First-principles data

DFT-PBEsol predicts that layered hexagonal phase of AlN with a scandium cation fraction of 20.8%, constrained to stay flat (zero stress, one Al38Sc10N48 special quasirandom structure (SQS)) (remark: not checked against measurements) has an energy relative to the wurtzite phase of 95.9 meV per formula unit.

DFT-r2SCAN predicts that layered h-GaN (constrained flat) with 12.5 cat.% Zn and charge-compensating nitrogen vacancies (4.17% of N sites) (zero stress, one Ga42Zn6N46 special quasirandom structure (SQS)) (remark: not checked against measurements) has an energy relative to the wurtzite phase of 420.1 meV per formula unit.